Computed values

Q: What does r2SCAN ΔSCF give for a Hf atom (bonded to 6 O at 2.00 to 2.23 Å; 3.0 Å into the monoclinic HfO2(010) from the electrode's outer plane) in a stack of monoclinic HfO2(010) between Pt(111) electrodes (remark: atoms' shifts narrowly missed their lab check; one small model of the interface; the shift's zero is unsure by a few tenths of an eV; the frozen core made Hf's shifts 21% too large in test molecules)?
A: The core-level Hf 4f binding-energy shift (relative to the mean line 3 to 5.5 Å from the metal in the monoclinic HfO2(010)) is -0.32 eV.